Compound; Space group; System; Theory; Remark; Defect formation energy [eV]
HfSn2GeO8; Cmm2; neutral v_O center (site 3 of 4), 24-atom supercell, referenced to the pure elements; DFT-PBE; -; 3.7
Nb3C2I; P-3m1; neutral C vacancy, 24-atom cell, from the pure elements; DFT (LDA); doubtful: it includes the strain energy of another functional's geometry; 1.6
intermetallic CaMg2Bi2; P-3m1; neutral Mg_Ca center, 30-atom supercell, referenced to the pure elements; DFT-PBEsol; doubtful; 1.8
Cu2Al3; P-3m1; neutral Al vacancy (6-fold site), 45-atom cell, Al-rich; PET-OMat-S (machine-learned potential); -; 0.4
W4SSe7; Pm; neutral v_Se center (site 5 of 7), 24-atom supercell, referenced to the pure elements; rVV10; -; 3.0
cadmium zinc oxide CdZnO2; P-4m2; neutral v_Zn center, 32-atom supercell, referenced to the pure elements; SevenNet-l3i5 (machine-learned potential); -; 4.9
WSTe; P-6m2; neutral v_W center (next to 6 Te), 36-atom supercell, referenced to the pure elements; DFT-r2SCAN; doubtful: it includes the strain energy of another functional's geometry; 2.3
hafnia; Pca21; neutral v_Hf center, supercell of 24 atoms, under oxygen-rich conditions; SevenNet-0+D3(BJ) (machine-learned potential); -; 5.3
magnesium zinc oxide MgZnO2; P3m1; neutral v_Mg center (site 1 of 3), 36-atom supercell, referenced to the pure elements; DFT-PBEsol; -; 8.6
silver indium sulfide; Fdd2; neutral v_Ag center, -1% biaxial (110) strain, 32-atom supercell, elemental reference states; DFT (LDA); doubtful: it includes the strain energy of another functional's geometry; 1.1
α-tantalum hemicarbide; P-3m1; neutral v_Ta center, supercell of 27 atoms, under carbon-rich conditions; optB88-vdW; doubtful: it includes the strain energy of another functional's geometry; 4.0
MnP; Pnma; neutral P-on-Mn antisite, 32-atom cell, P-rich; DFT-r2SCAN; doubtful: it includes the strain energy of another functional's geometry; 3.2
intermetallic LaPdGa3; I-4m2; neutral v_Pd center, 25-atom supercell, referenced to the pure elements; DFT (LDA); -; 1.8
GeSi3O8; P2/m; neutral v_Si center (site 2 of 2), 48-atom supercell, referenced to the pure elements; DFT-PBE; doubtful: it includes the strain energy of another functional's geometry; 13.7
intermetallic AgPb; Pm-3m; neutral v_Pb center, supercell of 32 atoms, under silver-rich conditions; DFT-PBE; -; 0.6
Al4GeSiS10; Pmn21; neutral S interstitial, 32-atom cell, from the pure elements; MACE-MPA-0 (machine-learned potential); -; 0.6
sodium metasilicate; Cmc21; neutral v_Na center, 36-atom supercell, referenced to the pure elements; MACE-MPA-0 (machine-learned potential); -; 3.1
WMoSe2Te2; P3m1; neutral Li_i center, 24-atom supercell, referenced to the pure elements; DFT (LDA); doubtful: it includes the strain energy of another functional's geometry; -0.2
intermetallic MoAl5; R-3c; neutral v_Mo center, supercell of 48 atoms, under aluminum-rich conditions; PET-OMAD-S (machine-learned potential); -; 1.6
tantalum niobium nitride TaNbN2; Pmm2; neutral Ta_Nb center, 32-atom supercell, referenced to the pure elements; MACE-MPA-0 (machine-learned potential); -; 0.0
titanium vanadium carbide TiVC2; P4/mmm; neutral Va_Ti center, 32-atom supercell, referenced to the pure elements; DFT-PBEsol; -; 7.1
Zr2CO; P4/mmm; neutral O_i center, 32-atom supercell, referenced to the pure elements; DFT-r2SCAN; -; -2.1
ScLaBiFeO6; R3; neutral F_i center, 30-atom supercell, referenced to the pure elements; r²SCAN+rVV10; "not the ground state; doubtful: it includes the strain energy of another functional's geometry"; -0.4
CaGaGeH; P3m1; neutral H_i center, 36-atom supercell, referenced to the pure elements; rev-vdW-DF2; doubtful: it includes the strain energy of another functional's geometry; 1.2